r2SCAN+rVV10 run on PdNi2 in No. 164 (remark: doubtful: it includes the strain energy of another functional's geometry) finished: E_f = 0.1 eV atom⁻¹